Calculated properties

## Ca2Au15In2 in R-3m
r2SCAN results
ω_p: 4.43 eV
Fermi-surface rms average of v_F: 6.49 ×10⁵ m/s
resistivity–mean free path product (ρλ): 17.5 ×10⁻¹⁶ Ω m²
minimum unscreened plasma frequency: 4.03 eV
maximum plasma energy ħω_p: 5.14 eV
resistivity scaling figure of merit ρλ for the best axis: 14.1 ×10⁻¹⁶ Ω m²